First-principles data

At the GGA-PBEsol level, Ir diffusion along the (10-12)[1-210] symmetric tilt grain boundary in hcp Ru (remark: the same calculation in r2SCAN missed its lab check) shows an excess energy of Ir on a substitutional site over the most favorable Ir configuration there of 0.00 eV and an energy of the Ir_Ru–V_Ru pair relative to the most stable Ir state there of 1.63 eV.